{"formula": "AlSiCN", "sg": "Pmn21, no. 31", "xc": "r²SCAN", "mass density [g/cm3]": 3.25, "decomposition energy ΔE_d (compound minus competing phases) [meV per atom]": 50}
{"formula": "V6C2N", "sg": "P-31m", "case": "(0001) surface", "xc": "r²SCAN", "surface energy γ [J m-2]": 3.44}
{"formula": "SnPb2O4", "sg": "Pbam, no. 55", "xc": "r²SCAN+rVV10", "volume per atom [A^3/atom]": 17.1}
{"formula": "Pd2AsTe", "sg": "P21/c, no. 14", "xc": "r²SCAN", "magnetization M [μ_B/atom]": 0.00}